First-principles data

YLu3Ni4Sb4 [P-43m], at p = 9 GPa
functional: MACE-MPA-0 (machine-learned potential)
cell volume per atom: 19.3 A^3/atom

BaMnWSiO6 [F-43m]
functional: PBEsol
cell volume per atom: 12.4 A^3/atom